Simulation summary

r2SCAN+rVV10 run on a-In0.89Si0.11Ox (remark: a learned potential made the glass) finished: dielectric constant (electronic part) = 4.23, εs = 15.6
r2SCAN+rVV10 run on a-B0.58Ge0.18Si0.18Zn0.06O1.65 (remark: a learned potential made the glass; the cells have voids) finished: dielectric constant (electronic part) = 2.29, εs = 4.29
r2SCAN+rVV10 run on a-Hf0.53Ti0.19Ta0.18Zr0.1O2.09 (remark: a learned potential made the glass) finished: dielectric constant (electronic part) = 4.62, εs = 21.4
r2SCAN+rVV10 run on amorphous aluminum silicon hafnium zirconium oxynitride (Al0.39Si0.31Hf0.21Zr0.09O0.829N0.651) (remark: a learned potential made the glass) finished: dielectric constant (electronic part) = 4.08, εs = 12.0
r2SCAN+rVV10 run on a-Sn0.8Ga0.2Ox (remark: a learned potential made the glass) finished: dielectric constant (electronic part) = 4.24, εs = 14.5
r2SCAN+rVV10 run on amorphous B63Si20Ba17 oxide (remark: a learned potential made the glass) finished: dielectric constant (electronic part) = 2.47, εs = 6.38
r2SCAN+rVV10 run on a-Te0.58Si0.33As0.09 (remark: a learned potential made the glass) finished: dielectric constant (electronic part) = 8.93, εs = 13.4
r2SCAN+rVV10 run on amorphous Al50Si50 oxynitride with 6% N (remark: a learned potential made the glass) finished: dielectric constant (electronic part) = 2.57, εs = 6.00
r2SCAN+rVV10 run on a-Si0.37B0.34Y0.29O1.69 (remark: a learned potential made the glass) finished: dielectric constant (electronic part) = 2.74, εs = 7.97
r2SCAN+rVV10 run on a-SiCNH (atomic ratio Si:C:N:H = 64:20:8:8, density 2.433 g/cm³) (remark: a learned potential made the glass) finished: dielectric constant (electronic part) = 12.4, εs = 15.9
r2SCAN+rVV10 run on a-Zr0.76Y0.24Ox (remark: a learned potential made the glass) finished: dielectric constant (electronic part) = 4.49, εs = 22.2
r2SCAN+rVV10 run on a-BNH (atomic ratio B:N:H = 45:29:26, density 2.031 g/cm³) (remark: a learned potential made the glass) finished: dielectric constant (electronic part) = 4.53, εs = 6.55
r2SCAN+rVV10 run on a-Al0.49Y0.29Hf0.22O1.61 (remark: a learned potential made the glass) finished: dielectric constant (electronic part) = 3.48, εs = 13.6
r2SCAN+rVV10 run on a-Si0.89Al0.11Ox (remark: a learned potential made the glass) finished: dielectric constant (electronic part) = 2.18, εs = 4.01
r2SCAN+rVV10 run on amorphous silicon oxynitride (SiO1.581N0.279) (remark: a learned potential made the glass) finished: dielectric constant (electronic part) = 2.40, εs = 4.34
r2SCAN+rVV10 run on amorphous Hf54Ta25La21 oxide (remark: a learned potential made the glass) finished: dielectric constant (electronic part) = 4.34, εs = 21.0
r2SCAN+rVV10 run on amorphous Ta87Te13 oxide (remark: a learned potential made the glass) finished: dielectric constant (electronic part) = 4.20, εs = 19.9
r2SCAN+rVV10 run on a-Si0.8Mg0.2Ox (remark: a learned potential made the glass) finished: dielectric constant (electronic part) = 2.28, εs = 4.88
r2SCAN+rVV10 run on a-Hf0.57Si0.24Mg0.19O1.81 (remark: a learned potential made the glass) finished: dielectric constant (electronic part) = 3.62, εs = 14.5
r2SCAN+rVV10 run on amorphous As31Ge24Se37Te8 (remark: a learned potential made the glass) finished: dielectric constant (electronic part) = 10.4, εs = 15.4
r2SCAN+rVV10 run on a-Si0.87Al0.13Ox (remark: a learned potential made the glass; the cells have voids) finished: dielectric constant (electronic part) = 2.18, εs = 4.11
r2SCAN+rVV10 run on amorphous silicon magnesium oxynitride (Si0.85Mg0.15O0.74N0.74) (remark: a learned potential made the glass) finished: dielectric constant (electronic part) = 3.13, εs = 7.25
r2SCAN+rVV10 run on amorphous Pb46W40Te14 oxide (remark: a learned potential made the glass; the cells have voids) finished: dielectric constant (electronic part) = 4.08, εs = 19.4
r2SCAN+rVV10 run on a-Zn30.4Si13O56.5 (remark: a learned potential made the glass) finished: dielectric constant (electronic part) = 3.20, εs = 9.53
r2SCAN+rVV10 run on amorphous Sn46In27Zr27 oxide (remark: a learned potential made the glass) finished: dielectric constant (electronic part) = 4.38, εs = 16.6
r2SCAN+rVV10 run on a-Si0.75K0.25O1.63 (remark: a learned potential made the glass; the cells have voids) finished: dielectric constant (electronic part) = 2.11, εs = 5.06
r2SCAN+rVV10 run on a-Zr0.5Hf0.25Y0.25O1.88 (remark: a learned potential made the glass) finished: dielectric constant (electronic part) = 4.46, εs = 22.0
r2SCAN+rVV10 run on amorphous hafnium silicon zirconium oxynitride (Hf0.47Si0.31Zr0.22O1.15N0.567) (remark: a learned potential made the glass) finished: dielectric constant (electronic part) = 4.73, εs = 18.3
r2SCAN+rVV10 run on a-Sn0.74In0.19Si0.07O1.91 (remark: a learned potential made the glass) finished: dielectric constant (electronic part) = 4.18, εs = 13.9
r2SCAN+rVV10 run on a-Ti0.63Nb0.24La0.13O2.06 (remark: a learned potential made the glass) finished: dielectric constant (electronic part) = 5.03, εs = 27.5
r2SCAN+rVV10 run on a-In0.48Sn0.25Ga0.18Al0.09O1.63 (remark: a learned potential made the glass) finished: dielectric constant (electronic part) = 4.12, εs = 15.4
r2SCAN+rVV10 run on a-ZnSnOx (Zn:Sn = 61:39) (remark: a learned potential made the glass) finished: dielectric constant (electronic part) = 4.29, εs = 14.6